Computed values

| formula | symmetry | case | theory | result |
|---|---|---|---|---|
| tetragonal Zn₃IrSc₄ | P4/mmm | tantalum substituting for scandium (Ta_Sc), 1 in 16 | DFT (PBEsol) | density of states N(E) averaged over approximately E_F ± 0.4 eV 0.626 states/eV per atom |
| monoclinic Sr₂Ca₂Mg₂P₂BiSb | Cm | - | r2SCAN meta-GGA | cell volume per atom 29.1 Å3/atom |